Crystal, System, Functional, Remark, Result
free-standing (101) slab of polar orthorhombic (Pca21) HfO2 with 8 cation layers, "polar axis c, with 3 × (O replaced by NH) on each face per 36 Å² cell", PBEsol on r²SCAN+rVV10 geometries, not checked against measurements; includes the effect of the field from its faces' net charge; it may have no barrier to the lower form; only metastable, "surface excess energy per unit area, averaged over the top and bottom surfaces and referenced to the crystal and free NH3 and H2O at 0 K 3.066 J/m²; E_form referenced to monoclinic P21/c bulk and free molecular NH3 and H2O at 0 K 930.7 meV per cation; substitution energy relative to the clean slab, per O replaced by NH, with NH3 as reactant and H2O as by-product (negative if exothermic) 0.830 eV"
a free-standing (111) film of 8 cation layers cut from polar orthorhombic (Pca21) ZrO2, "polar axis c, with 4 × (O replaced by 2 F) on each face per 46 Å² cell", PBEsol on r²SCAN+rVV10 geometries, not checked against measurements; includes the effect of the field from its faces' net charge, "surface excess energy per unit area, averaged over the top and bottom surfaces and referenced to the crystal and free HF and H2O at 0 K -0.750 J/m²; E_form referenced to monoclinic P21/c bulk and free molecular HF and H2O at 0 K -81.6 meV per cation; reaction energy relative to the bare film per O replaced by 2 F, consuming HF and releasing H2O (negative if favorable) -1.519 eV"